formula; space group; functional; elastic modulus C33 [GPa]; elastic modulus C44 [GPa]; Voigt-Reuss-Hill Poisson ratio ν_VRH; empirical Vickers hardness estimate [GPa]; polycrystalline P-wave velocity [km/s]; aggregate shear-wave velocity V_S [km/s]
ordered InP0.5As0.5; P-4m2, #115; r²SCAN; 91.49; 42.59; 0.283; 4.851; 4.544; 2.499